* tetragonal LaCu2Si2 (I4/mmm, #139): r2SCAN meta-GGA (remark: not checked against measurements) product of bulk resistivity and electron mean free path for current along a, with constant mean free path 16.3 ×10⁻¹⁶ Ω m², resistivity–mean free path product for transport along c, constant-λ approximation 13.5 ×10⁻¹⁶ Ω m², directionally averaged resistivity–mean free path product, constant-λ approximation 15.2 ×10⁻¹⁶ Ω m²